DFT results

| crystal | system | theory | remark | result |
|---|---|---|---|---|
| SiO2(101) surface (α-cristobalite) bearing 4.9 OH/nm² as single silanols | reaction Zr-O-H* + Hf(NMe2)4 → Zr-O-Hf(NMe2)3* + HNMe2 (next cycle's ligand exchange; following O-H* + ZrCl4 → O-ZrCl3* + HCl and then O-ZrCl3* + H2O → O-ZrCl2(OH)* + HCl and then O-ZrCl2(OH)* + H2O → O-ZrCl(OH)2* + HCl and then O-ZrCl(OH)2* + H2O → O-Zr(OH)3* + HCl; the grafted Zr is bonded to one O and one OH of the surface), 1.63 nm² slab cell | r2SCAN+rVV10 | not checked against measurements | adsorption energy before reaction (negative if bound) -2.11 eV; reaction energy (from the separated reactants to the separated products) -1.51 eV; reaction energy (from the separated reactants to the separated products, at the best site found) -1.74 eV; reaction energy (from the separated reactants to the adsorbed products, before desorption) -2.98 eV; desorption energy of the gaseous product 1.47 eV |
| Si(100)-(2×1), with one F on each dimer atom | etch step F2(g) → F (on a further Si) + F (on its neighbour Ge and a further Si), with the surface's Ge-Si parted (the first reaction of F2 near the Si-Ge dimer bond of (*Ge)2(*GeF)SiF; Ge in place of three of the site's Si neighbours), 1.18 nm² cell | RPBE//r2SCAN+rVV10 | not checked against measurements | adsorption energy before reaction (negative if bound) 0.26 eV; reaction energy (from the separated reactants to the product) -4.91 eV |